DD-RSH-CAM predicts that monoclinic C5H5FIN [No. 11] (under an applied pressure of 4.5 GPa) has a calculated minimum direct band gap of 3.832 eV.
PBEsol gives monoclinic K2N2F [No. 12] a ΔHf of -1.18 eV/atom.